Computed values

crystal & symmetry & case & theory & remark & result \\
\hline
Fe-Co-Pt compound FeCo$_{6}$Pt$_{7}$ & C2/m, monoclinic & (001) in-plane biaxial strain of +3%, no out-of-plane cell relaxation & PET-OMat-S (machine-learned potential) & - & strain energy E$_{s}$ 30.80 meV per atom; ⟨σ$_{∥}$⟩ (tension positive) 11.66 GPa \\
U2Pt2Sn & P4/mbm & +4.5% shear strain between [100] and [001] & r2SCAN meta-GGA & doubtful & strain energy E$_{s}$ 3.648 meV per atom; shear stress σ$_{s}$ 1.870 GPa \\